Computed values

| Formula | Case | Theory | Remark | Result |
|---|---|---|---|---|
| non-crystalline LaAlO$_3$ | one Kr atom | transition-state theory on r2SCAN+rVV10 | not checked against measurements; a learned potential made the glass; uncertain by an order of magnitude or more; a real film may be far more permeable; in some cells a lower path may be missing, or what the saddle joins is unconfirmed, or the barrier is only a lower bound for its path | log₁₀[P/(mol m⁻¹ s⁻¹ Pa⁻¹)] for the dilute gas at 25 °C, 5-cell median -90.0; log₁₀[P/(mol m⁻¹ s⁻¹ Pa⁻¹)] for the dilute gas at 200 °C, 5-cell median -62.1; log₁₀[P/(mol m⁻¹ s⁻¹ Pa⁻¹)] for the dilute gas at 400 °C, 5-cell median -48.0 |
| non-crystalline GeO$_2$ | one Ar atom | transition-state theory on PBE0-D3(BJ) on r2SCAN+rVV10 geometries | not checked against measurements; a learned potential made the glass; uncertain by an order of magnitude or more; a real film may be far more permeable | log₁₀[P/(mol m⁻¹ s⁻¹ Pa⁻¹)] for the dilute gas at 25 °C, 5-cell median -32.7; log₁₀[P/(mol m⁻¹ s⁻¹ Pa⁻¹)] for the dilute gas at 200 °C, 5-cell median -25.8; log₁₀[P/(mol m⁻¹ s⁻¹ Pa⁻¹)] for the dilute gas at 400 °C, 5-cell median -22.3 |
| amorphous Al3O3N | one N2 molecule, at one cell's bottleneck, in a ring of 5 Al, 2 N and 3 O atoms, centred 2.01 Å from the nearest atom of the undisturbed glass, closest contact N to O 2.15 Å | transition-state theory on r2SCAN+rVV10 | not checked against measurements; a learned potential made the glass; bonds of the glass change; for the intact gas, which may also react with the glass; the gas is partly an ion, which semilocal DFT favours; a lower path may be missing; uncertain by an order of magnitude or more; a real film may be far more permeable | log₁₀ gas permeability in mol·m/(m²·s·Pa), that cell, dilute limit, 25 °C -108.5; log₁₀ gas permeability in mol·m/(m²·s·Pa), that cell, dilute limit, 200 °C -74.3; log₁₀ gas permeability in mol·m/(m²·s·Pa), that cell, dilute limit, 400 °C -57.0 |
| amorphous SiOₓ with x = 1.75 (modelled as Si40O70) | one NH3 molecule | transition-state theory on r2SCAN on r2SCAN+rVV10 geometries | not checked against measurements; the glass is a bond-switching model; uncertain by an order of magnitude or more; a real film may be far more permeable; in some cells a lower path may be missing | log₁₀[P/(mol m⁻¹ s⁻¹ Pa⁻¹)] for the dilute gas at 200 °C, 5-cell median -24.5; log₁₀[P/(mol m⁻¹ s⁻¹ Pa⁻¹)] for the dilute gas at 400 °C, 5-cell median -22.0; log₁₀[P/(mol m⁻¹ s⁻¹ Pa⁻¹)] for the dilute gas at 900 °C, 5-cell median -19.2 |
| non-crystalline GeSe$_2$ | one N2 molecule, at one supercell's bottleneck, with a closest N–Se contact of 3.01 Å and its centre 2.02 Å from the nearest atom of the empty host | transition-state theory on r2SCAN+rVV10 | not checked against measurements; a learned potential made the glass; uncertain by an order of magnitude or more; a real film may be far more permeable | log₁₀ gas permeability in mol·m/(m²·s·Pa), that cell, dilute limit, 25 °C -26.4; log₁₀ gas permeability in mol·m/(m²·s·Pa), that cell, dilute limit, 200 °C -22.0; log₁₀ gas permeability in mol·m/(m²·s·Pa), that cell, dilute limit, 400 °C -19.6 |
| amorphous Na2Si2O5 | one N2 molecule | transition-state theory on r2SCAN+rVV10 | not checked against measurements; a learned potential made the glass; uncertain by an order of magnitude or more; a real film may be far more permeable; in some cells a lower path may be missing, or what the saddle joins is unconfirmed, or the barrier is only a lower bound for its path, or one of the path's saddles is unconfirmed, so the barrier may be too low | log₁₀[P/(mol m⁻¹ s⁻¹ Pa⁻¹)] for the dilute gas at 25 °C, 5-cell median -39.8; log₁₀[P/(mol m⁻¹ s⁻¹ Pa⁻¹)] for the dilute gas at 200 °C, 5-cell median -30.8; log₁₀[P/(mol m⁻¹ s⁻¹ Pa⁻¹)] for the dilute gas at 400 °C, 5-cell median -26.1 |
| non-crystalline CaMgSi$_2$O$_6$ | one N2 molecule, at one cell's bottleneck, in a ring of 1 Ca, 1 Mg, 4 Si and 6 O atoms, centred 1.71 Å from the nearest atom of the undisturbed glass, closest contact N to Ca 2.47 Å | transition-state theory on r2SCAN+rVV10 | not checked against measurements; a learned potential made the glass; bonds of the glass change; uncertain by an order of magnitude or more; a real film may be far more permeable | log₁₀ gas permeability in mol·m/(m²·s·Pa), that cell, dilute limit, 25 °C -48.7; log₁₀ gas permeability in mol·m/(m²·s·Pa), that cell, dilute limit, 200 °C -36.4; log₁₀ gas permeability in mol·m/(m²·s·Pa), that cell, dilute limit, 400 °C -30.1; log₁₀ gas permeability in mol·m/(m²·s·Pa), that cell, dilute limit, 900 °C -23.6 |
| non-crystalline TiSi$_2$O$_6$ | one He atom | transition-state theory on rev-vdW-DF2 on r2SCAN+rVV10 geometries | not checked against measurements; a learned potential made the glass; uncertain by an order of magnitude or more; a real film may be far more permeable | log₁₀[P/(mol m⁻¹ s⁻¹ Pa⁻¹)] for the dilute gas at 25 °C, 5-cell median -18.9; log₁₀[P/(mol m⁻¹ s⁻¹ Pa⁻¹)] for the dilute gas at 200 °C, 5-cell median -16.7; log₁₀[P/(mol m⁻¹ s⁻¹ Pa⁻¹)] for the dilute gas at 400 °C, 5-cell median -15.6; log₁₀[P/(mol m⁻¹ s⁻¹ Pa⁻¹)] for the dilute gas at 900 °C, 5-cell median -14.5 |
| non-crystalline GeS$_2$ | one CH4 molecule, at one supercell's bottleneck, with a closest H–S contact of 2.63 Å and its centre 2.3 Å from the nearest atom of the empty host | transition-state theory on r2SCAN+rVV10 | not checked against measurements; a learned potential made the glass; the top is approximate, as no saddle converged; uncertain by an order of magnitude or more; a real film may be far more permeable | log₁₀ gas permeability in mol·m/(m²·s·Pa), that cell, dilute limit, 25 °C -24.4; log₁₀ gas permeability in mol·m/(m²·s·Pa), that cell, dilute limit, 200 °C -20.8; log₁₀ gas permeability in mol·m/(m²·s·Pa), that cell, dilute limit, 400 °C -18.9 |
| non-crystalline MgSiO$_3$ | one H2O molecule | transition-state theory on PBE0-D3(BJ) on r2SCAN+rVV10 geometries | not checked against measurements; a learned potential made the glass; may hold only below about 10^-10 Pa; for the intact gas, which may also react with the glass; uncertain by an order of magnitude or more; a real film may be far more permeable; in some cells a lower path may be missing, or one of the path's saddles is unconfirmed, so the barrier may be too low, or the gas reacts beyond the saddle, or the top is approximate, as no saddle converged | log₁₀[P/(mol m⁻¹ s⁻¹ Pa⁻¹)] for the dilute gas at 25 °C, 5-cell median -38.8 |
| amorphous InGaZnO4 | one Ne atom | transition-state theory on r2SCAN+rVV10 | not checked against measurements; a learned potential made the glass; uncertain by an order of magnitude or more; a real film may be far more permeable; in some cells a lower path may be missing, or the top is approximate, as no saddle converged | log₁₀[P/(mol m⁻¹ s⁻¹ Pa⁻¹)] for the dilute gas at 25 °C, 5-cell median -54.9; log₁₀[P/(mol m⁻¹ s⁻¹ Pa⁻¹)] for the dilute gas at 200 °C, 5-cell median -39.8; log₁₀[P/(mol m⁻¹ s⁻¹ Pa⁻¹)] for the dilute gas at 400 °C, 5-cell median -32.2 |
| non-crystalline Ta$_3$N$_5$ | one Ar atom, at one cell's bottleneck, in a ring of 5 Ta and 5 N atoms, centred 0.77 Å from the nearest atom of the undisturbed glass, closest contact Ar to N 2.65 Å | transition-state theory on r2SCAN+rVV10 | not checked against measurements; a learned potential made the glass; bonds of the glass change; a lower path may be missing; uncertain by an order of magnitude or more; a real film may be far more permeable | log₁₀ gas permeability in mol·m/(m²·s·Pa), that cell, dilute limit, 25 °C -127.0; log₁₀ gas permeability in mol·m/(m²·s·Pa), that cell, dilute limit, 200 °C -85.3; log₁₀ gas permeability in mol·m/(m²·s·Pa), that cell, dilute limit, 400 °C -64.2 |
| non-crystalline As$_2$Se$_3$ | one NO molecule | transition-state theory on r2SCAN on r2SCAN+rVV10 geometries | not checked against measurements; a learned potential made the glass; the search can miss sites where the gas takes an electron or reacts; uncertain by an order of magnitude or more; a real film may be far more permeable; in some cells a lower path may be missing, or what the saddle joins is unconfirmed, or the gas is partly an ion, which semilocal DFT favours, or the gas only turns or shifts at the saddle, or the barrier is only a lower bound for its path | log₁₀[P/(mol m⁻¹ s⁻¹ Pa⁻¹)] for the dilute gas at 25 °C, 5-cell median -28.1; log₁₀[P/(mol m⁻¹ s⁻¹ Pa⁻¹)] for the dilute gas at 200 °C, 5-cell median -23.5; log₁₀[P/(mol m⁻¹ s⁻¹ Pa⁻¹)] for the dilute gas at 400 °C, 5-cell median -21.1 |
| non-crystalline ZnSnO$_3$ | one H2 molecule | transition-state theory on PBE0-D3(BJ) on r2SCAN+rVV10 geometries | not checked against measurements; a learned potential made the glass; for the intact gas, which may also react with the glass; uncertain by an order of magnitude or more; a real film may be far more permeable; in some cells one of the path's saddles is unconfirmed, so the barrier may be too low, or a lower path may be missing, or the gas reacts beyond the saddle, or the energy may include a settling of the glass | log₁₀[P/(mol m⁻¹ s⁻¹ Pa⁻¹)] for the dilute gas at 25 °C, 3-cell median -42.8; log₁₀[P/(mol m⁻¹ s⁻¹ Pa⁻¹)] for the dilute gas at 200 °C, 3-cell median -32.1; log₁₀[P/(mol m⁻¹ s⁻¹ Pa⁻¹)] for the dilute gas at 400 °C, 3-cell median -26.6 |
| amorphous Y2Si2O7 | one Ne atom | transition-state theory on r2SCAN+rVV10 | not checked against measurements; a learned potential made the glass; uncertain by an order of magnitude or more; a real film may be far more permeable | log₁₀[P/(mol m⁻¹ s⁻¹ Pa⁻¹)] for the dilute gas at 25 °C, 5-cell median -46.9; log₁₀[P/(mol m⁻¹ s⁻¹ Pa⁻¹)] for the dilute gas at 200 °C, 5-cell median -34.7; log₁₀[P/(mol m⁻¹ s⁻¹ Pa⁻¹)] for the dilute gas at 400 °C, 5-cell median -28.5; log₁₀[P/(mol m⁻¹ s⁻¹ Pa⁻¹)] for the dilute gas at 900 °C, 5-cell median -22.2 |
| amorphous La2Si2O7 | one N2 molecule, at one cell's bottleneck, centred 1.68 Å from the nearest atom of the undisturbed glass, closest contact N to O 2.44 Å | transition-state theory on r2SCAN+rVV10 | not checked against measurements; a learned potential made the glass; bonds of the glass change; what the saddle joins is unconfirmed; the barrier is only a lower bound for its path; one of the path's saddles is unconfirmed, so the barrier may be too low; uncertain by an order of magnitude or more; a real film may be far more permeable | log₁₀ gas permeability in mol·m/(m²·s·Pa), that cell, dilute limit, 25 °C -53.1; log₁₀ gas permeability in mol·m/(m²·s·Pa), that cell, dilute limit, 200 °C -39.1; log₁₀ gas permeability in mol·m/(m²·s·Pa), that cell, dilute limit, 400 °C -31.9; log₁₀ gas permeability in mol·m/(m²·s·Pa), that cell, dilute limit, 900 °C -24.6 |
| amorphous SiO2 of ordinary density, built by bond switching | one HCl molecule, at one cell's bottleneck, centred 2.49 Å from the nearest atom of the undisturbed glass, closest contact H to O 2.55 Å | transition-state theory on r2SCAN+rVV10 | not checked against measurements; the glass is a bond-switching model; the gas only turns or shifts at the saddle; the top is approximate, as no saddle converged; uncertain by an order of magnitude or more; a real film may be far more permeable | log₁₀ gas permeability in mol·m/(m²·s·Pa), that cell, dilute limit, 200 °C -19.9; log₁₀ gas permeability in mol·m/(m²·s·Pa), that cell, dilute limit, 400 °C -18.4; log₁₀ gas permeability in mol·m/(m²·s·Pa), that cell, dilute limit, 900 °C -16.7 |
| non-crystalline Sc$_2$O$_3$ | one Ne atom, at one cell's bottleneck, in a ring of 4 Sc and 4 O atoms, centred 1.54 Å from the nearest atom of the undisturbed glass, closest contact Ne to Sc 2.23 Å | transition-state theory on r2SCAN+rVV10 | not checked against measurements; a learned potential made the glass; bonds of the glass change; uncertain by an order of magnitude or more; a real film may be far more permeable | log₁₀ gas permeability in mol·m/(m²·s·Pa), that cell, dilute limit, 25 °C -55.6; log₁₀ gas permeability in mol·m/(m²·s·Pa), that cell, dilute limit, 200 °C -40.2; log₁₀ gas permeability in mol·m/(m²·s·Pa), that cell, dilute limit, 400 °C -32.5 |
| Si$_{30}$B$_8$O$_{72}$ model of borosilicate glass with four B for every 15 Si | one N2 molecule | transition-state theory on PBE0-D3(BJ) on r2SCAN+rVV10 geometries | not checked against measurements; the glass is a bond-switching model; may hold only below about 10^5 Pa; uncertain by an order of magnitude or more; a real film may be far more permeable | log₁₀[P/(mol m⁻¹ s⁻¹ Pa⁻¹)] for the dilute gas at 25 °C, 5-cell median -29.4 |